First-principles data

N12 predicts that W2TiVO8 (Imm2, #44) has a density of states within about 0.4 eV of the Fermi level of 0.526 states/eV per atom.